First-principles data

DFT-PBEsol gives hexagonal MoRu3 (P63/mmc) a minimum optical phonon frequency ω_min at the Γ point (imaginary modes negative) of 124.3 1/cm.